DFT results

Calculations on *HCOOH → *COOH + *H on CO*-precovered Rh(211), 9.4 CO* nm⁻² (periodic surface cell of 1.07 square nanometres) with harmonic transition-state theory on r²SCAN+rVV10//rev-vdW-DF2 (remark: the same calculation in rev-vdW-DF2 missed its lab check on clean surfaces' barriers; the layer rearranges into a higher form than its reference, and a lower one may exist; the barrier may be too high, as the path starts above the reactants' lowest state; the slab's lower magnetic state isn't used) yield a log10 of the backward rate constant in s⁻¹ (300 °C, per site at unit coverages) of 5.0.

Calculations on RuCl₂(CO)₃_ads + AlH₂_ads → RuCl(CO)₃_ads + AlH₂Cl_ads over Ru(0001) with harmonic transition-state theory on RPBE//rev-vdW-DF2 (remark: a ligand is bound by another atom than usual; the barrier may be too low, as DFT didn't follow the whole path) yield a log10 of the backward rate constant in s⁻¹ (300 °C, per site at unit coverages) of 0.8.

With harmonic transition-state theory on optB88-vdW//rev-vdW-DF2, we obtain for the reaction Hf(CH3O)(MeCp)2(CH3)* → Hf(cyclo[C(CH2)CHCHCHCH])(CH3O)(MeCp)(CH3)* + H* on Si-terminated HfSi(210) (axes b < c < a) (remark: the same calculation in rev-vdW-DF2 missed its lab check on barriers; an adsorbate's ring lies on the surface, and has nearly left its metal) a log10 of the backward rate constant in s⁻¹ (300 °C, per site at unit coverages) of 4.3.

Calculations on the reaction Si3H8* → SiH3SiH2* + SiH3* on Si-terminated C54-TiSi2(111) precovered with 1.7 C6H6 per nm² (1.82 nm² cell) with harmonic transition-state theory on optB88-vdW//rev-vdW-DF2 (remark: the same calculation in rev-vdW-DF2 missed its lab check on clean surfaces' barriers) yield a log10 of the backward rate constant in s⁻¹ (300 °C, per site at unit coverages) of 0.7 and a log10 of the reaction probability per collision from the gas (300 °C, if the layer doesn't block it) of -7.1.

Calculations on SiH<sub>2</sub>Cl<sub>2</sub>(a) → SiH<sub>2</sub>Cl(a) + Cl(a) on Si-terminated TaSi<sub>2</sub>(10-12) predosed to a coverage of 7.9 Br atoms/nm² (periodic surface cell of 1.53 square nanometres) with harmonic transition-state theory on RPBE//rev-vdW-DF2 (remark: the surface itself rearranges; the layer rearranges into a lower form than its reference; the layer rearranges into a higher form than its reference, and a lower one may exist; an adsorbed state may be short-lived; the layer has a lower arrangement that the search missed; may include a further rebuilding of the surface; only an estimate, as no saddle converged) yield a log10 of the backward rate constant in s⁻¹ (300 °C, per site at unit coverages) of -0.3.

Calculations on the reaction NH3* + F* → NH2* + HF* on Ir(100) with harmonic transition-state theory on RPBE//rev-vdW-DF2 yield a log10 of the backward rate constant in s⁻¹ (300 °C, per site at unit coverages) of 3.3.

With harmonic transition-state theory on RPBE//rev-vdW-DF2, we obtain for the reaction Al(hfac)(CH3)2* → Al(CH3)2* + hfac* on Al/Cu-terminated θ-CuAl2(101) (hfac: hexafluoroacetylacetonate) (remark: the surface itself rearranges; no saddle, and the path may rise further) a log10 of the backward rate constant in s⁻¹ (300 °C, per site at unit coverages) of 13.1.

With harmonic transition-state theory on optB88-vdW//rev-vdW-DF2, we obtain for the reaction CH3* → CH2* + H* on Si-terminated NbSi2(10-12) precovered with 7.8 CH3 per nm² (periodic surface cell of 1.53 square nanometres) (remark: the same calculation in rev-vdW-DF2 missed its lab check on clean surfaces' barriers; the surface itself rearranges; an adsorbed state may be short-lived; the layer rearranges into a higher form than its reference, and a lower one may exist; may include a further rebuilding of the surface) a log10 of the backward rate constant in s⁻¹ (300 °C, per site at unit coverages) of 6.5.